Calculated properties

Crystal & Space group & System & Method & Remark & Result \\
\hline
(11-20)-oriented dizirconium carbide surface & No. 166 & 8.3 Å thick film & LDA & - & D(E) averaged from about 0.2 eV below to about 0.2 eV above E_F 0.882 states/eV per atom \\
(110)-oriented Ti3CuZn2 surface & No. 123 & 5.9 Å thick film & r2SCAN & - & D(E) averaged from about 0.2 eV below to about 0.2 eV above E_F 1.246 states/eV per atom \\
Mo2Pd3 & I4/mmm & - & PBEsol & - & D(E) averaged from about 0.2 eV below to about 0.2 eV above E_F 0.889 states/eV per atom \\
(110)-oriented Ir2Rh surface & No. 139 & 9.5 Å thick film & r2SCAN & - & D(E) averaged from about 0.2 eV below to about 0.2 eV above E_F 1.176 states/eV per atom \\
BaYb2NiO5 & - & (100) slab, thickness of about 7 Å, with substitution of the outermost Ni by Pt & PBEsol & doubtful & D(E) averaged from about 0.2 eV below to about 0.2 eV above E_F 2.006 states/eV per atom; DOS spin polarization near E_F -91.99 % \\
CaCu2Al & - & (11-20) slab, roughly 10 angstroms thick & SCAN+rVV10 & - & D(E) averaged from about 0.2 eV below to about 0.2 eV above E_F 0.519 states/eV per atom \\
Hf2TaS4Se2 & No. 12 & nanosheet, thickness 1 layer & SCAN+rVV10 & - & D(E) averaged from about 0.2 eV below to about 0.2 eV above E_F 0.334 states/eV per atom \\
EuAu2Ge2 & No. 139 & - & HSE06 & - & D(E) averaged from about 0.2 eV below to about 0.2 eV above E_F 0.264 states/eV per atom; DOS spin polarization near E_F 4.77 %; largest on-site spin moment 6.959 μB \\
(110)-oriented Y5RuCu4 surface & No. 123 & 9.6 Å thick film & r2SCAN & - & D(E) averaged from about 0.2 eV below to about 0.2 eV above E_F 0.787 states/eV per atom \\
PtPd5Ag4 & P4/mmm & - & OFR2 & doubtful & D(E) averaged from about 0.2 eV below to about 0.2 eV above E_F 0.798 states/eV per atom \\
Y5Te & - & (110) slab, thickness of about 13 Å, with substitution of the outermost Y by Lu & vdW-DF-cx & - & D(E) averaged from about 0.2 eV below to about 0.2 eV above E_F 1.269 states/eV per atom \\
(110)-oriented ScHfIr2 surface & No. 123 & 11.0 Å thick film & HSE06 & - & D(E) averaged from about 0.2 eV below to about 0.2 eV above E_F 0.562 states/eV per atom \\
(100)-oriented Mg2Zn2Al surface & No. 127 & 6.6 Å thick film & LDA & doubtful & D(E) averaged from about 0.2 eV below to about 0.2 eV above E_F 0.464 states/eV per atom \\
(110)-oriented Ba4MgIn surface & No. 123 & 12.0 Å thick film & r2SCAN+SOC & doubtful & D(E) averaged from about 0.2 eV below to about 0.2 eV above E_F 1.090 states/eV per atom \\
(110)-oriented YZrCo2 surface & No. 123 & 9.0 Å thick film & HSE06 & - & D(E) averaged from about 0.2 eV below to about 0.2 eV above E_F 0.449 states/eV per atom \\
Y2ZrAs3 & No. 139 & - & r2SCAN+D3(BJ) & - & D(E) averaged from about 0.2 eV below to about 0.2 eV above E_F 0.277 states/eV per atom \\